{"formula": "O-terminated TiN(111) with 1 ML O on the sites of the next N layer and H on 1/3 of the O atoms", "case": "reaction O-H* + Si(nPr)(OMe)3 → O-Si(nPr)(OMe)2* + MeOH (Si(nPr)(OMe)3 = trimethoxy(propyl)silane), 0.93 nm² cell", "xc": "r²SCAN+rVV10", "dTS(H–O) of the bond formed in the reaction [Å]": 1.41, "dTS(Si–O) of the bond formed in the reaction [Å]": 2.06, "O–H separation at the saddle point for the bond that breaks [Å]": 1.03, "Si–O separation at the saddle point for the bond that breaks [Å]": 1.71, "lower bound on the imaginary frequency along the reaction coordinate at the transition state [cm^-1]": 83, "ZPE correction to ETS (reference: separated reactants) [eV]": 0.03}
{"formula": "HfZrO4", "sg": "Pc", "case": "N on O's site next to W on Hf's site, polar orthorhombic phase, Hf and Zr in alternate (001) planes, charge +1, at a 3-fold site of O, C1 symmetry, atom: the defect's N, with 1 W, 1 Hf, 1 Zr and 6 O as neighbours", "xc": "r²SCAN", "highest single-atom vibrational wavenumber with all other atoms frozen [cm^-1]": 940, "second-highest vibrational wavenumber from the single-atom partial Hessian (all other atoms frozen) [cm^-1]": 431, "lowest vibrational wavenumber from the single-atom partial Hessian (all other atoms frozen) [cm^-1]": 383}
{"formula": "gaseous Si(SiCl3)Cl2", "case": "name: dichloro(trichlorosilyl)silicon", "xc": "r²SCAN-D4//ωB97X-D3(BJ)", "remark": "not checked against measurements", "VIE [eV]": 8.55, "vertical electron affinity EA_v [eV]": 2.01, "adiabatic electron affinity EA_ad [eV]": 2.91, "anion vertical detachment energy [eV]": 3.57}
{"formula": "Al adatom on Al/Ni-terminated D513 Ni2Al3(11-20)", "case": "ideal cut", "xc": "RPBE + transition-state theory with r²SCAN vibrations", "remark": "the same calculation in r2SCAN missed its lab check on pure metals' adatoms; its lowest form is Al on Ni's site plus Ni adatom; this ideal face wouldn't be stable in equilibrium", "log10 D of the defect itself, not weighted by its concentration, in cm²/s at 300 °C along [001]": -6.1}
{"formula": "W (110), bare", "case": "reaction HfCp(NMe2)3 → C11H22HfN3* + H* (by C-H scission; HfCp(NMe2)3 = (cyclopentadienyl)tris(dimethylamido)hafnium) at a full inhibitor layer of (dimethylamino)trimethylsilane (bound by SiMe3(NMe2) → SiC5H14N* + ½ H2; 2.0 per nm²), 1.48 nm² cell", "xc": "r²SCAN+rVV10", "remark": "not checked against measurements; the inhibitors move aside, over an unknown barrier", "transition-state energy referenced to the reactants at infinite separation [eV]": 0.55, "activation barrier from the adsorbed state [eV]": 1.23, "shift of the transition-state energy by the inhibitor, inhibited less uninhibited surface, each at its best site [eV]": 3.76, "reaction energy with the products still adsorbed, referenced to the separated reactants [eV]": -0.44}
{"formula": "Si2H6(ads) on CoSi(100) with Co/Si termination", "xc": "rev-vdW-DF2", "remark": "some starts fell apart, so it may be short-lived", "ΔZPE of adsorption [eV]": 0.01, "q_ads (Bader) [e]": -0.01, "adsorption-induced work function change at a coverage of one adsorbate per 1.17 nm² [eV]": -0.14, "highest-frequency harmonic mode of the adsorbate [cm^-1]": 2135}
{"formula": "AlF(ads) on IrAl(110), mixed Al–Ir termination", "case": "1.02 nm² cell", "xc": "rev-vdW-DF2", "remark": "not checked against measurements; the surface itself rearranges", "mean energy of adsorption per adsorbed species at 13.7 nm⁻² (more negative = stronger binding, zero = unbound) [eV]": -2.20}
{"formula": "Si", "case": "Ar interstitial (Ar(i)), neutral", "xc": "HSE06 (partly with r²SCAN force constants) + T-matrix and Boltzmann transport", "remark": "the same calculation in r2SCAN missed its lab check", "concentration of defects at which the phonon thermal conductivity at room temperature falls by 10% [per cm³]": 7.5e+18, "concentration of defects at which the phonon thermal conductivity at room temperature falls by 50% [per cm³]": 1.2e+20}
{"formula": "gas-phase bond fission of SiHFBrI yielding SiHBrI + F", "xc": "CCSD(T)//ωB97X-D3(BJ)", "remark": "not checked against measurements", "bond strength (BDE, 0 K) [eV]": 6.44}
{"formula": "β-Si3N4", "sg": "No. 176", "case": "vacancy-Al pair (v(N)–Al(Si)), charge -1, spin 1/2, on the N site with 3 Si at a mean 1.73 Å, about Cs symmetry, nucleus: N with 3 Si at 1.74 to 1.78 Å, 1.78 Å from the atom with the most spin", "xc": "HSE", "p contribution to the site's PAW-sphere spin magnetisation [electrons]": 0.009}
{"formula": "monoclinic (P21/c) ZrO2 with La on 6.25% of the cation sites, Gd on 6.25% of the cation sites and compensating vacancies on 3.12% of the O sites", "case": "stress-free, one quasi-random Zr28La2Gd2O62 cell", "xc": "r²SCAN+rVV10", "O effective coordination number": 3.3, "average bond distance of O to its bonded neighbors [Å]": 2.152}
{"formula": "GaN (wurtzite, P6_3mc)", "case": "(0001) film at -2% biaxial strain, single domain", "xc": "r²SCAN", "remark": "not checked against measurements", "effective d33 of a film clamped by its substrate, along the film normal [pm/V]": 1.17}
{"formula": "two-atom system of uncharged I and Tl in free space", "case": "lowest electronic state found, relative to the separate atoms", "xc": "scalar-relativistic ωB97M-V", "remark": "not checked against measurements; lacks spin-orbit coupling, which matters here", "E_int at R = 2 Å [eV]": 3.607, "E_int at R = 2.2 Å [eV]": -0.498, "E_int at R = 2.4 Å [eV]": -2.429}
{"formula": "*NHN → *N2 + *H on the Hf/N-terminated HfN(100) facet", "xc": "rev-vdW-DF2", "remark": "the program warned about an electronic state", "transition-state N–H bond length for the bond being broken [Å]": 1.42, "imaginary frequency of the transition state (magnitude, rigid slab) [cm^-1]": 942, "q_Bader(ads) at the TS [e]": -1.29, "zero-point vibrational energy correction to the forward reaction barrier [eV]": -0.18}
{"formula": "the aqueous cleavage of the Al-O bond of [Al(OH)3-OSi(OH)3]⁻ (a cluster model of a silicate of Al) by F⁻", "case": "3 further explicit waters, etchant at 1 mol/L, a path on which the metal first binds the new group", "xc": "PBE0-D3(BJ)/SMD//B3LYP-D4", "remark": "this method missed its lab check; continuum solvation is poor at so high a charge; includes the metal's uptake of water; the metal may hold too few waters; forms with a further bridge, which can be much lower, were left out", "free energy of the pre-reaction complex with respect to the isolated reactants at 25 °C [kJ mol⁻¹]": 16.4, "G_rel of the 1st TS (forming Al–F bond, 25 °C, zero at separated reactants) [kJ mol⁻¹]": 39.2, "relative Gibbs energy ΔG of the intermediate (bond uncleaved, incoming non-water group bound to the metal, 25 °C, separated reactants as zero) [kJ mol⁻¹]": 19.3, "Gibbs energy of the Al–O cleavage transition state (TS2) at 25 °C measured from the reactants at infinite separation [kJ mol⁻¹]": 52.2, "ΔGPC relative to isolated reactants (T = 25 °C) [kJ mol⁻¹]": 31.1}
{"formula": "dissociative (e,2e) reaction of gas-phase PbOF leading to neutral PbO and the F⁺ ion", "xc": "CCSD(T)//ωB97X-D3(BJ)", "remark": "not checked against measurements", "Eth (thermochemical, 0 K) [eV]": 19.91}